When the reaction Cl* + H* → HCl(g) (recombinative desorption; both atoms leave one Si atom) with both atoms from the first of two neighbouring top atoms that aren't dimerised (SiH-Cl and SiH-H) on otherwise H-passivated Si(001) 2×1 strained +3.0% in plane (cell cross-section 2.51 nm² parallel to the surface) is calculated with ωB97M-V//r2SCAN+rVV10 (remark: r2SCAN+rVV10 missed its lab check on barriers), the activation barrier is 2.99 eV and the activation energy of the reverse reaction starting from the adsorbed products is 0.54 eV.